First-principles data

compound  theory  Si-I distance in the transition state (breaking bond) [Å]  magnitude of the transition state's imaginary frequency (rigid slab) [cm-1]  net Bader charge on the adsorbate in the transition state [e]  zero-point correction to the forward barrier [eV]
SiHI* → SiH* + I* on the Si-terminated Mo<sub>5</sub>Si<sub>3</sub>(110) surface  rev-vdW-DF2  2.76  46  -0.26  -0.02